DFT results

We ran rev-vdW-DF2 on MoReSe2Te2 (P-6m2, no. 187) and found that its formation energy per atom is -0.2 eV per atom.
When BaLuMn2O6 (P4/mmm, no. 123) is calculated with PBEsol, the magnetic moment is 0.7 μB/atom.
When CePt4In (F-43m, no. 216) (-2% equibiaxial strain in (001)) is calculated with PBEsol, the average volume per atom is 18 Å3/atom.
When Zr12Al5TlN6 (P-62m) is calculated with PET-OMat-S (machine-learned potential), the average volume per atom is 17 Å3/atom.
We ran r²SCAN on KNa2PO4 (I-42m, no. 121) and found that its average volume per atom is 14 Å3/atom.
We ran r2SCAN+D3(BJ) on C2H9N4O4As (Cc, no. 9) (at 1.5 GPa) (remark: without LO-TO splitting) and found that its top zone-centre optical mode is 3558 cm^-1.
When Bi2RuFeO6 (C2/m, no. 12) is calculated with PBEsol, the magnetic moment is 0.4 μB/atom.
When ordered Hf0.25Zr0.75Si2 (P-1, no. 2) is calculated with BEEF-vdW (remark: doubtful: it includes the strain energy of another functional's geometry), the formation energy per atom is -0.6 eV per atom.